- alpha-gallium nitride, Ga-site Ge complexed with the N self-interstitial (Ge_Ga–N_i), spin-1/2 center with charge +1 and roughly C1 symmetry: HSE06 hybrid DFT net spin on all the Ga atoms 0.04 electrons, net spin on all the Ge atoms 0.02 electrons, net spin on all the N atoms 0.94 electrons